formula, space group, theory, average distance d_avg from Cd to the 8 nearest atoms [angstrom]
SrCdH4F8, F222, hybrid DFT (HSE06), 2.362